We ran r²SCAN on an O vacancy holding one H in amorphous In-Ta oxide (In:Ta = 5:1) (mean over sites, Fermi level at the conduction band minimum, against ½O2 and ½H2) (remark: a learned potential made the glass; not checked against measurements; single trapped electrons weren't searched, and may be lower in hybrids; at some sites another trap is over 1 eV lower) and found that its E_f (q = -1) is 5.00 eV. When a Zn atom (bonded to 5 O; to 4 O without the defect; 3.37 Å from the defect) at interstitial H (charge -1; as a hydroxyl; nearest metals Ga at 2.5 Å, In at 2.7 Å, In at 2.9 Å, In at 2.9 Å and In at 2.9 Å) in In-Ga-Zn oxide (amorphous, 10:1:1 metal atomic ratio) is calculated with r²SCAN (remark: such values missed their lab check; a learned potential made the glass; metals trap two of the electrons, and in HSE06 such forms are almost never as stable as charge +1), the ⁶⁷Zn NMR quadrupolar coupling parameter C_Q is -14.8 MHz and the quadrupole asymmetry parameter η is 0.28. We ran HSE06 on N on O's site near the interface of Al2SiO5 on GaN(0001) (0.8 Å into the amorphous Al2SiO5 from interface 1, the Ga face, (0001), of GaN against Al2SiO5, at a site bonded to 2 Al + 1 Ga) (remark: one site in one model) and found that its net magnetic moment (spin only) in charge state +1 is 0.00 μB, its nearest-neighbor distance of the N atom, to O, charge state +1 is 1.575 Å and its q_IAO(N), charge state +1 is -0.63 e. When S substituting for Te in ordered Mg0.75Cd0.25Te (P-43m, No. 215) (chemically ordered alloy) is calculated with DD-RSH-CAM, the stable dopant charge state q (the only one) is 0.00 e. When a Ga atom (bonded to 4 O; to 5 O without the defect; 3.43 Å from the defect) at an O vacancy (charge +2; the missing O was bonded to 1 In and 2 Ga; nearest metals Ga at 2.4 Å, Ga at 2.6 Å, In at 2.6 Å, In at 3.0 Å and Ga at 3.1 Å) in a-In-Ga-O (cation ratio In:Ga = 1:5) is calculated with r²SCAN (remark: not checked against measurements; a learned potential made the glass; includes a lasting rearrangement of the glass; without the cell's charged background, about 0.2 eV higher per unit of positive charge; with the core hole its sign may differ), the initial-state Ga 1s core-level shift (CLS) from the mean Ga binding energy in the defect-free film is 0.39 eV and the ΔEB(Ga 1s, initial state) with respect to the same site in the defect-free cell is 0.41 eV. When N substituting for O in cubic yttrium oxide (Ia-3, No. 206) (spin-polarized, total moment 1 μB at charge state +2 and 0 μB at charge state +1) is calculated with DD-r2SCAN + one-dimensional multiphonon theory with HSE06 coupling (remark: one charge is never the lowest (negative U); the spin is unsure; the host also self-traps holes; such values missed their lab check badly, and real capture can be far faster), the σp (direct multiphonon, 300 K, q = +1) is 1.4e-23 cm². We ran HSE06 on Al substituting for Ga, with F added, near the a-Al2O3/a-InGaZnO4 interface (2.2 Å into the a-InGaZnO4 from interface 1) (remark: one site in one model; includes a wider rearrangement of the stack; not checked against measurements) and found that its binding energy versus interstitial F 6.3 Å into amorphous InGaZnO4, positive if bound, p-type limit with EF at the a-InGaZnO4 VBM is -0.32 eV. We ran HSE06 on r2SCAN geometries on an O atom (bonded to 3 Ga at 1.81 to 2.03 Å) in am-Ga2O3 (pristine, quenched model 7) (remark: such values missed their lab check; a learned potential made the glass) and found that its electric quadrupole coupling constant C_Q of the O-17 nucleus is 6.29 MHz. When CCHCHCHC(ads) → CHCHC(ads) + CHC(ads) on ScSi(010) (Sc/Si termination, cell axes c < a < b) is calculated with r2SCAN+rVV10//rev-vdW-DF2 (remark: the same calculation in rev-vdW-DF2 missed its lab check; a much lower path may exist), the forward barrier Ea,fwd, referenced to the adsorbed reactant is 1.76 eV. We ran HSE06 on r2SCAN geometries on an O atom (bonded to 1 In and 3 Zn; 2.97 Å from the defect) at an O vacancy holding one H (charge +1; as H on metal; the missing O was bonded to 2 In and 2 Zn; nearest metals Zn at 2.0 Å, Zn at 2.0 Å, In at 2.2 Å, In at 2.9 Å and Zn at 3.2 Å) in a-In-Zn-O (cation ratio In:Zn = 1:5) (remark: such values missed their lab check; a learned potential made the glass) and found that its electric quadrupole coupling constant C_Q of the O-17 nucleus is -3.48 MHz. We ran ωB97X-D3(BJ) on the gas-phase reaction HfCpCl3 + Si(OH)(OSiH3)3 → HfCp(OH)Cl2 + SiCl(OSiH3)3 (second reactant: a molecular model of a lone silanol; surface modeled: silica) and found that its entropy of reaction at 298 K and 1 bar is -4.9 J/(mol K). When RuAl(110) slab, Al/Ru-terminated, with adsorbed atomic Cl is calculated with detailed balance with unit sticking on optB88-vdW//rev-vdW-DF2 (remark: the same calculation in rev-vdW-DF2 missed its lab check on binding energies), the log10 of the desorption rate constant in s⁻¹ at 200 °C is -23.9, the log10 of the desorption rate constant in s⁻¹ at 300 °C is -17.3 and the log10 of the desorption rate constant in s⁻¹ at 400 °C is -12.6. We ran LAK on r2SCAN geometries on an O atom (bonded to 1 In and 2 Ga; 3.25 Å from the defect) at an O vacancy (charge 0; the missing O was bonded to 1 In and 2 Ga; nearest metals In at 1.7 Å, Ga at 1.8 Å, Ga at 2.8 Å, Ga at 3.1 Å and In at 3.3 Å) in amorphous In-Ga oxide (In:Ga = 1:2) (remark: such values missed their lab check; a learned potential made the glass; includes a lasting rearrangement of the glass) and found that its electric quadrupole coupling constant C_Q of the O-17 nucleus is 5.35 MHz. When an O atom (bonded to 2 In, 1 Ga and 1 Zn; 3.05 Å from the defect) at interstitial H (charge -1; as H on metal; nearest metals In at 1.8 Å, Ga at 1.9 Å, In at 2.5 Å, Zn at 2.6 Å and In at 3.2 Å) in In-Ga-Zn oxide (amorphous, 2:3:1 metal atomic ratio) is calculated with r²SCAN (remark: such values missed their lab check; a learned potential made the glass; usually not the lowest form at this charge), the electric quadrupole coupling constant C_Q of the O-17 nucleus is 5.63 MHz and the quadrupole asymmetry parameter η is 0.33. When Ti substituting for Hf complexed with Zr substituting for Hf in polar orthorhombic hafnium oxide (Pca21, No. 29) (charge -1, spin 1/2, about C1 symmetry, nucleus: O with 2 Hf at 2.02 to 2.10 Å and 1 Ti at 2.10 Å, 2.1 Å from the atom with the most spin) is calculated with HSE06 (remark: the electron may be partly the host's own), the oxygen-17 hyperfine interaction tensor eigenvalue closest to zero is 0.23 MHz, the intermediate-magnitude principal value of the ¹⁷O hyperfine tensor is 4.06 MHz, the ¹⁷O principal hyperfine coupling constant (largest in magnitude) is 4.81 MHz and the core spin-polarisation contribution to A_iso(¹⁷O) is -0.37 MHz. When Ir migration by the vacancy mechanism in Ni2Al3 (P-3m1) (on Ni's site, paired with a vacancy of Ni) is calculated with PBEsol on r2SCAN geometries (remark: not checked against measurements), the Eb(solute–vacancy), with Eb > 0 for attraction is 0.08 eV. We ran ωB97M-V/C-PCM//B3LYP-D4 on the wet H3PO4 etch of the Si-O bond in Si(CH2Cl)(CH3)2-OSiH3, a cluster representing a silylated oxide or low-k film (3 more waters included explicitly, 1 mol dm⁻³ etchant, proceeds directly with no adduct) (remark: this method missed its lab check) and found that its activation free energy at 25 °C (largest rise from the reactants or any earlier minimum) is 107.4 kJ/mol and its log10 of the reaction rate per bond in 1/s from the Eyring equation at 25 °C with 1 M etchant is -6.0. When polar orthorhombic (Pca21) Hf0.25Zr0.75O2 with Sr on 6.25% of the cation sites and compensating vacancies on 3.12% of the O sites (stress-free, one quasi-random Zr23Hf7Sr2O62 cell) is calculated with r²SCAN, the average clamped static dielectric constant is 25.4, the static dielectric constant along the long a axis at fixed strain is 22.7, the constant-strain static dielectric constant, b-axis component is 25.6 and the polar-axis (c) static dielectric constant, strain-clamped is 27.9. When a Ti atom (in C9H21O3Ti; bonded to 3 O, and to 2 O and Zn of the surface) of the adsorbed product of the step Ti(OiPr)4 → Ti(OiPr)3* + OiPr* on bare (10-10) facet of hexagonal wurtzite ZnO (θ = 0.75 nm⁻²) is calculated with r2SCAN on r2SCAN+rVV10 geometries (remark: the product may have lower forms), the Bader charge on Ti in the ground state is 2.26 e. When an O atom (bonded to 2 Ga and 1 Zn; 2.53 Å from the defect) at an O vacancy holding two H (charge +2; as one H on metal and a hydroxyl; the missing O was bonded to 2 Ga and 1 Zn; nearest metals Ga at 1.8 Å, Ga at 1.9 Å, Zn at 2.6 Å, Ga at 2.9 Å and Ga at 3.7 Å) in amorphous In-Ga-Zn oxide (In:Ga:Zn = 1:4:1) is calculated with r²SCAN (remark: not checked against measurements; a learned potential made the glass; without the cell's charged background, about 0.2 eV higher per unit of positive charge; with the core hole its sign may differ), the initial-state O 1s core-level shift (CLS) from the mean O binding energy in the defect-free film is 0.03 eV and the ΔEB(O 1s, initial state) with respect to the same site in the defect-free cell is 0.46 eV. We ran optB88-vdW//rev-vdW-DF2 on the surface reaction HCHO_ads → HCO_ads + H_ads on Ru(0001) with 5.9 × 10¹⁴ cm⁻² of preadsorbed CH3 (surface cell area 1.02 nm²) (remark: the same calculation in rev-vdW-DF2 missed its lab check on clean surfaces' barriers; any barrier to entering the layer is left out) and found that its saddle-point energy with respect to the gaseous reactant is -1.10 eV. When a near-interface oxygen vacancy in the Al2O3/In-terminated InAs(001) stack (1.8 Å into the amorphous Al2O3 from interface 2, the lower cation-terminated (001) face of InAs against Al2O3, at a site bonded to 3 Al, Fermi level at the VBM of InAs, against O2 molecules) is calculated with r²SCAN (remark: one site in one model; not checked against measurements), the E_f (q = 0) is 6.11 eV. When a Zn atom (bonded to 4 O at 1.88 to 2.28 Å) in a-Ga-Zn-O (cation ratio Ga:Zn = 1:1) (pristine, quenched model 4) is calculated with HSE06 on r2SCAN geometries (remark: such values missed their lab check; a learned potential made the glass), the ⁶⁷Zn NMR quadrupolar coupling parameter C_Q is 36.0 MHz. We ran DD-PBE0 on HSE06 geometries on N substituting for As complexed with O substituting for As in GaAs (gallium arsenide) (charge 0, spin 1/2, about Cs symmetry, nucleus: As with 4 Ga at 2.45 to 2.48 Å, 5.65 Å from the atom with the most spin) (remark: this charge is never the stable one; the isotropic part lacks core polarization) and found that its isotropic part of the ⁷⁵As hyperfine interaction is 29.2 MHz and its b(⁷⁵As) (anisotropic hf term, A∥ = a + 2b) is 5.87 MHz. When Ga substituting for P in InP (indium phosphide) (charge +3, spin 1/2, about Cs symmetry, nucleus: P with 4 In at 2.56 to 2.59 Å, 3.21 Å from the atom with the most spin, mean of 2 alike) is calculated with HSE06 (remark: this charge is never the stable one), the net unpaired spin inside the atomic Voronoi polyhedron is 0.086 electrons, the l = 0 projected spin population in the atom's PAW sphere is 0.006 electrons, the PAW-sphere p spin population of the atom is 0.044 electrons and the d-orbital spin population in the atom's PAW sphere is 0.001 electrons. When a freestanding (100)-oriented ZrO2 thin film 6 cation layers thick, cut from the ferroelectric orthorhombic Pca2_1 phase (Ps ∥ c, clean 1×2 surface supercell, 2 Ga_Zr and 1 V_O per 51 Å² cell, placed in the central layers) is calculated with r2SCAN+rVV10 (remark: not checked against measurements; the doped film is only metastable), the avg. effective CN of Ga is 3.95, the mean gallium bond length ⟨d⟩ is 1.874 Å, the average net Bader charge per Ga atom is 1.94 e, the shortest Ga–Ga distance is 4.97 Å, the shortest Ga–vacancy distance d(Ga–V_O) is 2.32 Å and the bond-vector change averaged over bonds far from the dopants is 0.14 Å. When antipolar Pbca-HfO2 with 12.5% of the host cations replaced by aluminum and 3.12% of the oxygen sites left vacant to compensate (Hf28Al4O62 SQS supercell, one configuration, matched to the polar phase's (111) plane at +2% biaxial strain, own lowest-energy orientation) is calculated with LDA (remark: not checked against measurements; the monoclinic phase is strongly distorted), the total energy referenced to the monoclinic film is -0.3 meV per formula unit. When Mg diffusion along the Σ5 (001) twist grain boundary in fcc Al is calculated with r²SCAN (remark: this method missed its lab check), the Q = E_f + Em along [310] (E_f = 0 if no defect must form) is 1.01 eV, the Q = E_f + Em along [-130] (E_f = 0 if no defect must form) is 1.00 eV, the change in diffusion activation energy from bulk to boundary (direction of lowest activation energy) is -0.44 eV and the lowest grain-boundary diffusion activation energy relative to bulk, including the segregation energy is -0.69 eV. When the 98 O atoms in In-Ga-Zn oxide (amorphous, 3:1:1 metal atomic ratio) (pristine, quenched model 8) is calculated with r²SCAN (remark: not checked against measurements; a learned potential made the glass), the O 1s XPS binding energy shift from the all-O average (initial-state approximation, mean of the 6 sites bonded to 2 In and 1 Ga) is 0.08 eV, the O 1s XPS binding energy shift from the all-O average (initial-state approximation, mean of the 5 sites bonded to 2 In and 2 Ga) is 0.50 eV, the initial-state O 1s core-level shift (CLS) averaged over the 9 sites bonded to 2 In, 1 Ga and 1 Zn and referenced to the mean binding energy of all O sites is 0.05 eV, the O 1s XPS binding energy shift from the all-O average (initial-state approximation, mean of the 5 sites bonded to 2 In and 1 Zn) is -0.19 eV, the O 1s XPS binding energy shift from the all-O average (initial-state approximation, mean of the 8 sites bonded to 2 In and 2 Zn) is -0.12 eV and the average initial-state chemical shift in O 1s binding energy for the 15 sites that are 3-fold coordinated by indium, referenced to the mean over all oxygen sites is -0.30 eV. We ran PBEsol on HSE06 geometries on a Si dangling bond (backed by two Ge and one O) with added OH (charge 0; 0.4 Å into the amorphous SiO2 from the Si0.75Ge0.25/SiO2 interface at the channel's lower face; nearest its centre are O at 0.5 Å, H at 1.0 Å and Si at 1.3 Å) in a stack of HfO2/SiO2 on Si0.75Ge0.25(001) strained to Si (remark: atoms' shifts narrowly missed their lab check; one small model of the interface; the alloy is an ordered stand-in) and found that its initial-state contribution to the defect-induced Ge 2p binding-energy shift of an atom 4.2 Å from the defect's center is 0.00 eV, its initial-state contribution to the defect-induced Si 2p binding-energy shift of an atom 4.2 Å from the defect's center is 0.00 eV, its mean initial-state Si 2p core-level shift (CLS) in binding energy due to the defect for 2 atoms at 4.4 Å from its centre is 0.03 eV and its mean initial-state Si 2p core-level shift (CLS) in binding energy due to the defect for 2 atoms at 4.9 Å from its centre is -0.01 eV. We ran harmonic transition-state theory on rev-vdW-DF2 on the reaction Rh(C2H4)2(acac)* → Rh(C2H4)2* + acac* on Rh(111) precovered with 10.2 Si per nm² (1.57 nm² cell, acac: acetylacetonate) (remark: this method missed its lab check on clean surfaces' barriers; the saddle has no imaginary mode on a rigid slab; the surface itself rearranges; may be too fast, as any rise to the separated fragments isn't counted) and found that its reactive sticking coefficient at 300 °C (log10) is 0.0. When N substituting for O near the a-SiO2/a-InGaZnO4 interface (6.3 Å into the a-InGaZnO4 from interface 2) is calculated with HISS (remark: one site in one model; a metastable level in HSE06; the glass itself may hold the carrier; the same calculation in HSE06 missed its lab check), the (+1/0) charge transition level above the VBM of amorphous InGaZnO4 is 2.81 eV and the (0/-1) charge transition level above the VBM of amorphous InGaZnO4 is 2.73 eV.